C2H14N2O16P4Sc2 (P2/c) by r2SCAN+rVV10 => 2p orbital population per C atom (occupied states) 2.9, carbon 2p band centre (filled states only, valence band top at zero) -4.76 eV, 3p orbital population per P atom (occupied states) 1.1, phosphorus 3p band centre (filled states only, valence band top at zero) -4.89 eV, 2p orbital population per O atom (occupied states) 5.0, oxygen 2p band centre (filled states only, valence band top at zero) -2.65 eV
La2Rh4GeAs3 (P-4m2) by DFT (r2SCAN) => 4s orbital population per Ge atom (occupied states) 1.4, barycentre of the filled part of the Ge 4s band referenced to the Fermi energy -9.12 eV, 4p orbital population per Ge atom (occupied states) 2.6, barycentre of the filled part of the Ge 4p band referenced to the Fermi energy -3.46 eV, 4s orbital population per As atom (occupied states) 1.5, barycentre of the filled part of the As 4s band referenced to the Fermi energy -11.94 eV
Na4EuGe2S6 (C2) by DFT (r2SCAN) => 5d orbital population per Eu atom (occupied states) 1.3, 4f orbital population per Eu atom (occupied states) 6.9, europium 4f band centre (filled states only, valence band top at zero) -0.05 eV, 4s orbital population per Ge atom (occupied states) 1.2, germanium 4s band centre (filled states only, valence band top at zero) -11.40 eV, 4p orbital population per Ge atom (occupied states) 2.3
Ag14AuZn (Amm2) by DFT (r2SCAN) => 4d orbital population per Ag atom (occupied states) 9.9, barycentre of the filled part of the Ag 4d band referenced to the Fermi energy -4.82 eV, 5d orbital population per Au atom (occupied states) 9.8, barycentre of the filled part of the Au 5d band referenced to the Fermi energy -4.50 eV, 3d orbital population per Zn atom (occupied states) 10, barycentre of the filled part of the Zn 3d band referenced to the Fermi energy -7.65 eV
Ba3Pt2Sb4 (C2/m) by r2SCAN+rVV10 => 5p orbital population per Ba atom (occupied states) 6.0, barycentre of the filled part of the Ba 5p band referenced to the Fermi energy -13.65 eV, 5d orbital population per Pt atom (occupied states) 9.3, barycentre of the filled part of the Pt 5d band referenced to the Fermi energy -2.97 eV, 5s orbital population per Sb atom (occupied states) 1.7, barycentre of the filled part of the Sb 5s band referenced to the Fermi energy -9.53 eV
Sr2RuGaN (P4/mmm) by DFT (r2SCAN) => 4d orbital population per Ru atom (occupied states) 7.1, barycentre of the filled part of the Ru 4d band referenced to the Fermi energy -2.02 eV, 4s orbital population per Ga atom (occupied states) 1.7, barycentre of the filled part of the Ga 4s band referenced to the Fermi energy -5.97 eV, 4p orbital population per Ga atom (occupied states) 2.6, barycentre of the filled part of the Ga 4p band referenced to the Fermi energy -1.32 eV
Sr2La2MgTi3O12 (P21/c) by DFT (r2SCAN) => 5d orbital population per La atom (occupied states) 1.2, lanthanum 5d band centre (filled states only, valence band top at zero) -2.41 eV, 4f orbital population per La atom (occupied states) 0.2, lanthanum 4f band centre (filled states only, valence band top at zero) -1.43 eV, 3d orbital population per Ti atom (occupied states) 2.0, titanium 3d band centre (filled states only, valence band top at zero) -3.37 eV
CoRh5Ga6 (Immm) by DFT (r2SCAN) => 3d orbital population per Co atom (occupied states) 7.9, barycentre of the filled part of the Co 3d band referenced to the Fermi energy -2.26 eV, 4d orbital population per Rh atom (occupied states) 8.4, barycentre of the filled part of the Rh 4d band referenced to the Fermi energy -3.20 eV, 4s orbital population per Ga atom (occupied states) 1.0, barycentre of the filled part of the Ga 4s band referenced to the Fermi energy -8.20 eV
Ni20Sn3B6 (Fm-3m) by DFT (r2SCAN) => 3d orbital population per Ni atom (occupied states) 8.8, barycentre of the filled part of the Ni 3d band referenced to the Fermi energy -2.19 eV, 5s orbital population per Sn atom (occupied states) 1.3, barycentre of the filled part of the Sn 5s band referenced to the Fermi energy -8.97 eV, 5p orbital population per Sn atom (occupied states) 3.0, barycentre of the filled part of the Sn 5p band referenced to the Fermi energy -4.68 eV
Ni6Si2B (P-62m) by DFT (r2SCAN) => 3d orbital population per Ni atom (occupied states) 8.9, barycentre of the filled part of the Ni 3d band referenced to the Fermi energy -2.21 eV, 3p orbital population per Si atom (occupied states) 3.1, barycentre of the filled part of the Si 3p band referenced to the Fermi energy -4.96 eV, 2p orbital population per B atom (occupied states) 2.8, barycentre of the filled part of the B 2p band referenced to the Fermi energy -4.69 eV
Sr6TeSe3S2 (C2/m) by r2SCAN+rVV10 => 3p orbital population per S atom (occupied states) 5.5, sulfur 3p band centre (filled states only, valence band top at zero) -1.60 eV
C10H14NO5P (P21) by r2SCAN+rVV10 => 2p orbital population per O atom (occupied states) 4.8, oxygen 2p band centre (filled states only, valence band top at zero) -3.92 eV, 2p orbital population per N atom (occupied states) 3.8, nitrogen 2p band centre (filled states only, valence band top at zero) -5.09 eV
Ti4Ir3Pd (Pmma) by DFT (r2SCAN) => 3d orbital population per Ti atom (occupied states) 2.8, barycentre of the filled part of the Ti 3d band referenced to the Fermi energy -2.59 eV, 5d orbital population per Ir atom (occupied states) 8.0, barycentre of the filled part of the Ir 5d band referenced to the Fermi energy -3.53 eV, 4d orbital population per Pd atom (occupied states) 9.2, barycentre of the filled part of the Pd 4d band referenced to the Fermi energy -4.14 eV
Y3Ni7As4 (C2/m) by DFT (r2SCAN) => 4d orbital population per Y atom (occupied states) 2.3, barycentre of the filled part of the Y 4d band referenced to the Fermi energy -3.06 eV, 3d orbital population per Ni atom (occupied states) 8.9, barycentre of the filled part of the Ni 3d band referenced to the Fermi energy -1.82 eV, 4s orbital population per As atom (occupied states) 1.5, barycentre of the filled part of the As 4s band referenced to the Fermi energy -12.14 eV
Tl3NpTi2Te6 (C2/m) by r2SCAN+rVV10 => 3d orbital population per Ti atom (occupied states) 2.7, barycentre of the filled part of the Ti 3d band referenced to the Fermi energy -2.07 eV, 5s orbital population per Te atom (occupied states) 1.7, barycentre of the filled part of the Te 5s band referenced to the Fermi energy -11.49 eV, 5p orbital population per Te atom (occupied states) 4.5, barycentre of the filled part of the Te 5p band referenced to the Fermi energy -3.01 eV
Sc10Ga3Te3 (P-62m) by DFT (r2SCAN) => 5s orbital population per Te atom (occupied states) 1.6, barycentre of the filled part of the Te 5s band referenced to the Fermi energy -13.07 eV, 5p orbital population per Te atom (occupied states) 4.4, barycentre of the filled part of the Te 5p band referenced to the Fermi energy -4.85 eV
C22H28Br2N4O2PdS2 (P-1) by r2SCAN+rVV10 => 4p orbital population per Br atom (occupied states) 5.5, bromine 4p band centre (filled states only, valence band top at zero) -1.52 eV
La2Pt3GeSi4 (P-4m2) by DFT (r2SCAN) => 5d orbital population per La atom (occupied states) 2.3, barycentre of the filled part of the La 5d band referenced to the Fermi energy -3.04 eV, 4f orbital population per La atom (occupied states) 0.2, barycentre of the filled part of the La 4f band referenced to the Fermi energy -2.21 eV, 5d orbital population per Pt atom (occupied states) 8.9, barycentre of the filled part of the Pt 5d band referenced to the Fermi energy -4.34 eV
Cs2Mg2BiSb (P4mm) by r2SCAN+rVV10 => 5s orbital population per Sb atom (occupied states) 1.8, antimony 5s band centre (filled states only, valence band top at zero) -8.37 eV, 5p orbital population per Sb atom (occupied states) 4.9, antimony 5p band centre (filled states only, valence band top at zero) -1.52 eV
NaPbBiBr6 (P-31c) by r2SCAN+rVV10 => 6s orbital population per Pb atom (occupied states) 2.0, lead 6s band centre (filled states only, valence band top at zero) -6.26 eV, 6p orbital population per Pb atom (occupied states) 1.4, 6s orbital population per Bi atom (occupied states) 2.0, bismuth 6s band centre (filled states only, valence band top at zero) -9.45 eV, 6p orbital population per Bi atom (occupied states) 2.0
(C8H12N2)(C2H2O4) (P-1) by r2SCAN+rVV10 => 2p orbital population per C atom (occupied states) 2.7, carbon 2p band centre (filled states only, valence band top at zero) -4.90 eV, 1s orbital population per H atom (occupied states) 0.6, hydrogen 1s band centre (filled states only, valence band top at zero) -4.96 eV, 2p orbital population per O atom (occupied states) 4.6, oxygen 2p band centre (filled states only, valence band top at zero) -3.75 eV
Y4CNS2 (P-3m1) by DFT (r2SCAN) => 3p orbital population per S atom (occupied states) 4.7, barycentre of the filled part of the S 3p band referenced to the Fermi energy -4.48 eV
BaHf(PO4)2 (P-3) by DFT (r2SCAN) => 2p orbital population per O atom (occupied states) 5.1, oxygen 2p band centre (filled states only, valence band top at zero) -2.54 eV
La3Y4Ag (P4/mmm) by DFT (r2SCAN) => 4d orbital population per Ag atom (occupied states) 9.7, barycentre of the filled part of the Ag 4d band referenced to the Fermi energy -5.18 eV
K2CeGe2O6 (C2/m) by r2SCAN+U => 4s orbital population per Ge atom (occupied states) 0.8, germanium 4s band centre (filled states only, valence band top at zero) -7.01 eV, 4p orbital population per Ge atom (occupied states) 1.3, germanium 4p band centre (filled states only, valence band top at zero) -3.70 eV, 2p orbital population per O atom (occupied states) 4.9, oxygen 2p band centre (filled states only, valence band top at zero) -2.35 eV
TlBa2AcO5 (Cmc21) by DFT (r2SCAN) => 6s orbital population per Tl atom (occupied states) 0.9, thallium 6s band centre (filled states only, valence band top at zero) -5.29 eV, 6p orbital population per Tl atom (occupied states) 0.8, thallium 6p band centre (filled states only, valence band top at zero) -2.56 eV, 5p orbital population per Ba atom (occupied states) 5.9, barium 5p band centre (filled states only, valence band top at zero) -10.94 eV
C8H20Cl5Hg2N (P-1) by r2SCAN+rVV10 => 2p orbital population per N atom (occupied states) 3.1, nitrogen 2p band centre (filled states only, valence band top at zero) -6.12 eV, 1s orbital population per H atom (occupied states) 0.7, hydrogen 1s band centre (filled states only, valence band top at zero) -4.36 eV, 5d orbital population per Hg atom (occupied states) 9.9, mercury 5d band centre (filled states only, valence band top at zero) -5.02 eV
Sc4Rh2ZnGa (R-3m) by DFT (r2SCAN) => 3d orbital population per Sc atom (occupied states) 1.9, barycentre of the filled part of the Sc 3d band referenced to the Fermi energy -2.11 eV, 4d orbital population per Rh atom (occupied states) 8.4, barycentre of the filled part of the Rh 4d band referenced to the Fermi energy -2.71 eV, 3d orbital population per Zn atom (occupied states) 9.9, barycentre of the filled part of the Zn 3d band referenced to the Fermi energy -7.49 eV
Ba4Au3Al (Pmm2) by DFT (r2SCAN) => 5p orbital population per Ba atom (occupied states) 6.0, barycentre of the filled part of the Ba 5p band referenced to the Fermi energy -14.32 eV, 5d orbital population per Au atom (occupied states) 9.8, barycentre of the filled part of the Au 5d band referenced to the Fermi energy -4.67 eV, 3p orbital population per Al atom (occupied states) 3.0, barycentre of the filled part of the Al 3p band referenced to the Fermi energy -1.50 eV
CeTa4O12 (I4/mmm) by DFT (r2SCAN) => 5d orbital population per Ce atom (occupied states) 1.3, cerium 5d band centre (filled states only, valence band top at zero) -3.48 eV, 4f orbital population per Ce atom (occupied states) 0.9, cerium 4f band centre (filled states only, valence band top at zero) -1.69 eV, 5d orbital population per Ta atom (occupied states) 2.3, tantalum 5d band centre (filled states only, valence band top at zero) -3.75 eV
ScPd9Te2 (P4/mmm) by DFT (r2SCAN) => 3d orbital population per Sc atom (occupied states) 1.6, barycentre of the filled part of the Sc 3d band referenced to the Fermi energy -2.70 eV, 4d orbital population per Pd atom (occupied states) 9.3, barycentre of the filled part of the Pd 4d band referenced to the Fermi energy -2.72 eV, 5s orbital population per Te atom (occupied states) 1.8, barycentre of the filled part of the Te 5s band referenced to the Fermi energy -12.36 eV
Pd2CuGa6 (P-3m1) by DFT (r2SCAN) => 4d orbital population per Pd atom (occupied states) 9.2, barycentre of the filled part of the Pd 4d band referenced to the Fermi energy -3.96 eV, 3d orbital population per Cu atom (occupied states) 9.6, barycentre of the filled part of the Cu 3d band referenced to the Fermi energy -3.96 eV, 4s orbital population per Ga atom (occupied states) 1.1, barycentre of the filled part of the Ga 4s band referenced to the Fermi energy -6.51 eV